Computed values

## ScPdZn in P-62m, #189, neutral Pd vacancy (V(Pd))
r2SCAN meta-GGA results
vacancy-induced change in total magnetic moment: 0.00 Bohr magnetons